Computed values

## (100)-oriented MoNiSi surface (Pnma, orthorhombic), film thickness 6.0 Å
DFT-HSE06 results
theoretical energy gap: 0.0 eV

## In$_8$GaBi$_2$ (Immm, orthorhombic)
DFT-r2SCAN results
near-Fermi-level density of states (DOS, window half-width ≈ 0.4 eV): 0.423 states/eV per atom

## CoCu (P3m1), Ni substituting for Cu (site 4 of 4), 25% Ni
vdW-DF-cx results
near-Fermi-level density of states (DOS, window half-width ≈ 0.4 eV): 0.907 states/eV per atom
degree of spin polarisation around E$_F$: -46.93 %
net μ$_{spin}$ per cell: 6.504 μB
largest local spin magnetic moment μ$_{spin}$: 1.620 μB

## MnRhP (Pnma, orthorhombic)
DFT-PBEsol results
formation energy from the elements: -0.6 eV atom⁻¹

## CdIn2SnP4 (I-42m)
DFT-PBEsol results
m$_e$*: 0.04 m_0

## PtNi2B (Cmcm)
PET-OMat-S (machine-learned potential) results
cell volume per atom: 11 Å³ per atom

## CuC$_4$N$_2$H$_4$Cl$_2$ (C2/m, monoclinic), two-dimensional crystal, 1 ML
r2SCAN+D3(BJ) results
cleavage energy E$_{cl}$: 0.3 J m⁻²

## HfSn2PtS8 (P3m1), Br substituting for S (site 6 of 8), 1 in 24
DFT-HSE06 results
remark: doubtful
theoretical largest energy gap near the Fermi level: 1.154 eV
net μ$_{spin}$ per cell: 0.500 μB
largest local spin magnetic moment μ$_{spin}$: 0.057 μB

## ZrPd$_2$In, (110) surface slab, about 7 Å thick, with gallium in place of the outermost indium
DFT (LDA) results
remark: doubtful
near-Fermi-level density of states (DOS, window half-width ≈ 0.2 eV): 0.692 states/eV per atom

## ordered Ga$_{0.6}$Al$_{0.4}$P$_{0.8}$Sb$_{0.2}$ (Cm, monoclinic), aluminum-site tin (next to 4 P), substituted fraction x = 1/6
DFT-HSE06 results
remark: doubtful: it includes the strain energy of another functional's geometry
substitutional energy: 2.5 eV

## Rb2LiVS4 (Fddd), (010) surface, 13.0 Å film
DFT-HSE06 results
average nearest-neighbor distance: 2.454 Å
height difference between the highest and lowest nuclei in the film: 11.95 Å
shortest interatomic distance: 2.111 Å

## NbMo$_2$Se$_4$Te$_2$ (Cm, monoclinic), two-dimensional crystal, 1 ML
PET-OMAD-S (machine-learned potential) results
remark: doubtful: it includes the strain energy of another functional's geometry
formation energy from the elements: -0.6 eV atom⁻¹

## (001)-oriented Ti$_2$IrO$_5$ surface (C2/m, monoclinic), film thickness 9.7 Å
DFT-PBEsol results
magnetic moment: 0.1 μB per atom

## TaW$_4$N$_5$ (Cm, monoclinic)
r2SCAN+SOC results
near-Fermi-level density of states (DOS, window half-width ≈ 0.4 eV): 0.462 states/eV per atom

## (11$\bar{2}$0)-oriented InBiTe$_2$ surface (R3m, rhombohedral), film thickness 8.8 Å
DFT-PBEsol results
theoretical lowest direct band-gap energy E$_{dir}$: 0.642 eV

## (10$\bar{1}$0)-oriented Rb$_2$LiTiCl$_6$ surface (P$\bar{3}$m1, trigonal), film thickness 12.1 Å
MACE-MPA-0 (machine-learned potential) results
surface energy per unit area: 0.1 J m⁻²

## Fe2Co5Ni (I4/mmm), neutral Ni vacancy, 32-atom cell
DFT-PBEsol results
net μ$_{spin}$ per cell: 54.23 μB
largest local spin magnetic moment μ$_{spin}$: 2.601 μB

## Ca8BiSb5 (I-4), neutral Ca interstitial, 28-atom cell
HSEsol results
near-Fermi-level density of states (DOS, window half-width ≈ 0.4 eV): 0.366 states/eV per atom

## La$_3$NiInSbS$_6$ (P1, triclinic), middle dopant–dopant configuration
r2SCAN+rVV10 results
remark: not the ground state; doubtful: the reference from which the result counts may be unsound
pair binding energy (negative = bound): -2.551 eV

## (10$\bar{1}$0)-oriented LaScNiP$_2$ surface (P6$_3$mc, hexagonal), film thickness 6.9 Å
HISS+SOC results
remark: doubtful: this k-mesh is coarse for a metal
WF: 3.2 eV

## ordered CsAl$_{0.5}$Ga$_{0.5}$C$_2$O$_6$ (P$\bar{1}$, triclinic)
DFT-HSE06 results
cell volume per atom: 14 Å³ per atom

## W2Mo9 (C2/m), (100) surface, 9.6 Å film
SOGGA results
WF: 4.4 eV

## NpO$_2$F$_2$ (R$\bar{3}$m, rhombohedral)
HISS results
remark: doubtful
hole effective mass m$_h$* harmonically averaged over directions: 5.986 m_0

## Sr$_4$SbTe$_3$ (Pm$\bar{3}$m, cubic)
DFT-PBEsol results
near-Fermi-level density of states (DOS, window half-width ≈ 0.4 eV): 0.497 states/eV per atom